Crystal, System, Functional, Remark, Result
unsupported 4-cation-layer (001) slab cleaved from ferroelectric o-HfO₂ (Pca21), "2 adsorbed H₂O per face in a 26 Å² cell, negative face given 1 H⁺ taken from the positive face, polar direction c", r2SCAN+rVV10, not checked against measurements, "average net cation charge from Bader analysis in cation layer 1, counted from the face with positive bound charge 2.66 e; average net cation charge from Bader analysis in cation layer 2, counted from the face with positive bound charge 2.66 e; average net cation charge from Bader analysis in cation layer 3, counted from the face with positive bound charge 2.66 e; average net cation charge from Bader analysis in cation layer 4, counted from the face with positive bound charge 2.67 e"
unsupported 6-cation-layer (001) slab cleaved from ferroelectric o-ZrO₂ (Pca21), "P ∥ c, 1×2 cell, 1 O²⁻ moved (P− face → P+ face) per 53 Å²", r2SCAN+rVV10, not checked against measurements, "average net cation charge from Bader analysis in cation layer 1, counted from the face with positive bound charge 2.59 e; average net cation charge from Bader analysis in cation layer 2, counted from the face with positive bound charge 2.67 e; average net cation charge from Bader analysis in cation layer 3, counted from the face with positive bound charge 2.68 e; average net cation charge from Bader analysis in cation layer 4, counted from the face with positive bound charge 2.68 e; average net cation charge from Bader analysis in cation layer 5, counted from the face with positive bound charge 2.67 e; average net cation charge from Bader analysis in cation layer 6, counted from the face with positive bound charge 2.59 e"
a free-standing (100) film of 8 cation layers cut from tetragonal (P42/nmc) Hf0.5Zr0.5O2, "indexed on a 3.6 × 3.6 × 5.2 Å cell, Hf and Zr in alternate planes, with 1 × (O replaced by NH) on each face per 37 Å² cell", r2SCAN+rVV10, "not checked against measurements; the film left that phase as it relaxed, and what it became depends on the search", "avg. cation Bader charge, cation layer no. 1 from surface, avg. of both faces 2.58 e; avg. cation Bader charge, cation layer no. 2 from surface, avg. of both faces 2.62 e; avg. cation Bader charge, cation layer no. 3 from surface, avg. of both faces 2.65 e; avg. cation Bader charge, cation layer no. 4 from surface, avg. of both faces 2.66 e"